Computed values

MnV$_2$O$_5$ (#15) (transition: Curie) was studied in r2SCAN disordered spins, mean field, where its mean-field estimate of the Curie point from a disordered-spin calculation equals 344 K.